Calculated properties

HgGaSbS (R3m)
functional: PBEsol+D3(BJ)
volume: 26 Å³ per atom

Pb4CdS5 (Immm)
functional: PET-OMat-S (machine-learned potential)
remark: without LO-TO splitting
top optical phonon: 239 cm⁻¹

Co2Ag2Sn3 (Amm2)
functional: r2SCAN meta-GGA
net moment: 0.4 μB per atom

TiNbPd8 (P4/m), pressure: 4 GPa
functional: HSE06 hybrid DFT
calculated band gap: 0.0 eV

Ba2CuO2F2 (I4/mmm)
functional: MS2
density of states within about 0.2 eV of the Fermi level: 0.105 states/eV per atom

CdSr2O3 (C2/c)
functional: MACE-MPA-0 (machine-learned potential)
bulk modulus: 91 GPa

LiBa4Nb3O12 (Im-3m)
functional: evGW@r2SCAN
onset of strong absorption (10 per μm): 4.981 eV
reflectance at 589 nm: 12.92 %
refractive index at 589 nm: 2.122
extinction coefficient at 589 nm: 0.000
refractive index at 193 nm: 2.345
extinction coefficient at 193 nm: 0.857

Y2Pt4In3 (P-3m1)
functional: HSE06 hybrid DFT
remark: doubtful: it includes the strain energy of another functional's geometry
energy of formation: -0.9 eV per atom

Hf3ZrO8 (P-4m2), biaxial ε_∥ = -2%, (001) plane
functional: GLLB-SC
mean electron mass: 1.16 electron masses

La3NdTe4Cl4 (Pmm2)
functional: DFT (PBEsol)
density: 6.201 g/cm³
mean distance to the nearest neighbour: 3.057 Å

In2Sb2S3Te3 (P2/m), +1.2% shear deformation between [100] and [010]
functional: rev-vdW-DF2
calculated band gap: 0.0 eV

Mg2SnSiN4 (I-42m), under uniaxial strain of +1% in the [001] direction, other dimensions fixed
functional: vdW-DF2
median energy of the optical transitions: 7.107 eV

Lu2Ni3MnGe4 (P-4m2)
functional: DFT (PBEsol)
density of states within about 0.2 eV of the Fermi level: 0.536 states/eV per atom
spin polarisation near the Fermi level: 4.06 %
largest spin moment on one atom: 1.990 μB

Ni4In3Sn2Sb (P3m1), biaxial ε_∥ = -1.2%, (0001) plane
functional: r2SCAN meta-GGA
volume: 18 Å³ per atom

Cs4AuH3 (Fmmm)
functional: r2SCAN50
calculated band gap: 4.6 eV

GdY3Al4O12 (Pm), on the lattice of GdY3Sc4O12
functional: HISS
mean electron mass: 0.40 electron masses